Computed values

Ba/ZrO<sub>2</sub> interface / r²SCAN with HSE06 band edges (remark: a learned potential made the glass; doubtful) / hole barrier 4.32 eV
Ta on amorphous ZrO2 / r²SCAN with HSE06 band edges (remark: a learned potential made the glass; doubtful) / hole barrier 3.95 eV
AuV/ZrO<sub>2</sub> interface / r²SCAN with HSE06 band edges (remark: a learned potential made the glass; doubtful) / hole barrier 3.70 eV
Pt/Al<sub>2</sub>O<sub>3</sub> interface / r²SCAN with HSE06 band edges (remark: a learned potential made the glass; doubtful) / hole barrier 2.88 eV